First-principles data

Calculations on a Cl atom (bonded to Ta; Cl-Ta 2.33 Å) of intact adsorbed TaCl5 on clean monoclinic HfO2(001) slab (0.95 nm⁻² coverage) with PBEsol ΔSCF on r2SCAN+rVV10 geometries (remark: not checked against measurements; the surface is metastable, as it has a lower form; at best metastable, as a reacted form is lower) yield a Cl 2p3/2 BE shift from the 5-atom average of Cl bonded to Ta in gas-phase TaCl5 of -1.12 eV.

With r2SCAN ΔSCF on r2SCAN+rVV10 geometries, we obtain for a Cl atom (in Cl3Si; bonded to Si; Cl-Si 2.06 Å; one of 2 alike) of the adsorbed product of the step Si2Cl6 → SiCl3* + SiCl3* (SiCl3 = trichlorosilyl) on bare (110) face of InP (0.68 nm⁻² coverage) (remark: not checked against measurements; the product may have lower forms) a Cl 2p3/2 BE shift (reference: Cl attached to Si in Si2Cl6 vapor) of -2.09 eV, an initial-state contribution to the Cl 2p3/2 core-level shift relative to Cl bonded to Si in gas-phase Si2Cl6 of -0.63 eV and a final-state term of ΔBE(Cl 2p3/2) vs. gas-phase Si2Cl6 (reference Cl bonded to Si) of -1.46 eV.

Calculations on a Cl atom (bonded to 2 Ir of the surface) of reacted SiMe2Cl2 (split into C2H6ClSi (on Ir and O) and Cl (on Ir)) on Ir(111), with a quarter layer of O in fcc hollows (2×2) (coverage 0.98 per nm²) with PBEsol ΔSCF on r2SCAN+rVV10 geometries (remark: not checked against measurements; other products may be lower) yield a core-level Cl 2p3/2 binding-energy shift (relative to Cl bonded to Si in gaseous SiMe2Cl2, after adding the adsorbate-free surface's work function) of -1.79 eV.

With PBEsol ΔSCF on r2SCAN+rVV10 geometries, we obtain for a Cl atom (bonded to Sn; Cl-Sn 2.33 Å; one of 3 alike) of intact adsorbed SnCl4 on (2×1)-reconstructed Si(100) surface with one Si–OH and one Si–H per dimer, all Si–OH on the same side of the row (0.85 nm⁻² coverage) (remark: not checked against measurements; the surface is metastable, as it has a lower form; at best metastable, as a reacted form is lower; less sure, as electrons probably drifted into a level that the hole pulls down) a Cl 2p3/2 BE shift (reference: Cl attached to Sn in SnCl4 vapor) of -2.47 eV.

Calculations on a Cl atom (in Cl3Ti; bonded to Ti, and to Si of the surface; one of 2 alike) of reacted TiCl4 (split into Cl3Ti (on Ge and Si) and Cl (on Si)) on bare Si0.5Ge0.5(100), with buckled dimers (p(2×2)) (coverage 0.82 per nm²) with HSE06 ΔSCF on r2SCAN+rVV10 geometries (remark: not checked against measurements; one random arrangement of the alloy; other products may be lower) yield a Cl 2p3/2 BE shift (reference: Cl attached to Ti in TiCl4 vapor) of -1.46 eV.

With r2SCAN ΔSCF on r2SCAN+rVV10 geometries, we obtain for a Cl atom (in a molecule with no bond to the surface; bonded to Si; one of 2 alike) of intact adsorbed SiMe2Cl2 on amorphous SiO2 with a surface OH density of 4.1 nm⁻² (0.69 nm⁻² coverage) (remark: not checked against measurements; one small patch, and a learned potential made the glass; the surface is metastable, as it has a lower form) a core-level Cl 2p3/2 binding-energy shift (relative to Cl bonded to Si in gaseous SiMe2Cl2) of -0.34 eV, an initial-state part of the Cl 2p3/2 shift (relative to Cl bonded to Si in gaseous SiMe2Cl2) of 0.48 eV and a final-state (screening) part of the Cl 2p3/2 shift (relative to Cl bonded to Si in gaseous SiMe2Cl2) of -0.82 eV.

Calculations on a Cl atom (in Cl3W; bonded to W, and to Rh of the surface) of the adsorbed product of the step WCl4* → WCl3* + Cl* (earlier: WCl5 dissociates at its bond to Cl) on pristine rhodium (111) substrate (1.01 nm⁻² coverage) with r2SCAN ΔSCF on r2SCAN+rVV10 geometries (remark: not checked against measurements; the product may have lower forms) yield a ΔBE(Cl 2p3/2) vs. Cl bonded to H in HCl(g) (adsorbate-free surface work function Φ added) of -3.45 eV, a Cl 2p3/2 BE shift, initial-state part (adsorbate-free surface WF added, reference: Cl bonded to H in gas-phase HCl) of 0.90 eV and an electronic relaxation part of the work-function-corrected chlorine 2p3/2 XPS shift vs. Cl attached to H in HCl vapour (Φ of the adsorbate-free surface added) of -4.35 eV.

Calculations on a Cl atom (in Cl2Si; bonded to Si, and to Si of the surface) of the adsorbed product of the step SiCl3* → SiCl2* + Cl* (earlier: Si2Cl6 dissociates at its bond to SiCl3; SiCl3 = trichlorosilyl) on adsorbate-free β-Si3N4(0001) (0.67 nm⁻² coverage) with r2SCAN ΔSCF on r2SCAN+rVV10 geometries (remark: not checked against measurements; the surface is metastable, as it has a lower form; the product may have lower forms) yield a Cl 2p3/2 BE shift (reference: Cl attached to Si in Si2Cl6 vapor) of -0.61 eV, an initial-state contribution to the Cl 2p3/2 core-level shift relative to Cl bonded to Si in gas-phase Si2Cl6 of 0.87 eV and a final-state term of ΔBE(Cl 2p3/2) vs. gas-phase Si2Cl6 (reference Cl bonded to Si) of -1.48 eV.